Calculated properties

Within PBEsol on r2SCAN geometries, Re on Cu's site at the extrinsic stacking fault on (111) in Cu (space group Fm-3m) (remark: not checked against measurements) is found to have an E$_{seg}$ at the site nearest the fault plane, negative for binding of 0.029 eV and a segregation energy at the lowest-energy site near the fault (negative = bound) of 0.009 eV. interstitial H in amorphous Ga-Zn oxide (Ga:Zn = 5:1) (174-atom sample no. 1, Fermi level at the conduction band minimum, against ½H2) was studied in HSE (remark: a learned potential made the glass; not checked against measurements), where its minimum formation energy among the sites for charge +1 equals -0.57 eV and its minimum formation energy across sites in the -1 charge state, excluding non-hydride configurations at -1 equals 0.32 eV. Within r2SCAN+rVV10, the reaction N-H* + Si3H8 → N-SiH2(SiH3)* + SiH4 on a-Si$_{3}$N$_{4}$ with 4.3 NH$_{2}$/nm² and 4.3 NH/nm² (1.16 nm² surface unit cell) (remark: not checked against measurements; its edge-sharing tetrahedra may be unusually reactive; one patch of a glass that a learned potential made; other bonds change too; the slab has a lower form) is found to have a reaction energy to the adsorbed products, relative to the separated reactants of -1.04 eV, an overall reaction energy, separated reactants to separated products of -0.73 eV and a by-product desorption energy of 0.31 eV. gaseous SnH3(OH) (name: trihydrido(hydroxo)tin) was studied in ωB97M-V//ωB97X-D3(BJ), where its cation relaxation energy (E$_{relaxed}$ − E$_{neutral}$ geometry) equals -0.46 eV. zirconium tin carbide MAX phase (space group P6$_{3}$/mmc) (r2SCAN-optimized geometry) was studied in LAK + Boltzmann transport with a constant mean free path (remark: the same calculation in r2SCAN missed its lab check; a component's sign depends on the scattering that is assumed), where its ordinary R$_{H}$ (B ∥ a, B → 0, 295 K) equals -1.68 ×10⁻¹⁰ m³/C, its weak-field ordinary Hall constant at 295 K for a c-axis field (positive if hole-like) equals -1.45 ×10⁻¹⁰ m³/C and its direction-averaged ordinary low-field Hall coefficient R$_{H}$ at 295 K (negative for electrons) equals -1.60 ×10⁻¹⁰ m³/C. Within CCSD(T)//ωB97X-D3(BJ), the gas-phase dissociation MoCl(OMe) → Mo(OMe) + Cl (remark: not checked against measurements) is found to have a BDE at 0 K of 4.32 eV. magnesium-doped ZrO$_{2}$, monoclinic P21/c polymorph, 3.12% cation-site substitution, 1.56% of O sites vacant as compensation (in-plane lattice fixed to the polar phase's (001) plane at +1% biaxial strain, most stable orientation of this phase, one Zr$_{31}$MgO$_{63}$ special quasirandom structure) was studied in GGA-PBEsol (remark: not checked against measurements), where its calculated energy band gap (counting any defect levels) equals 3.59 eV. Within RPBE on r2SCAN geometries, Cu on Pt's site at the top of the slip by 1/6[11-2] on (111) in Pt (platinum) (space group Fm$\bar{3}$m) (remark: not checked against measurements) is found to have an E$_{seg}$ at the site nearest the fault plane, negative for binding of 0.039 eV and a segregation energy at the lowest-energy site near the fault (negative = bound) of -0.015 eV.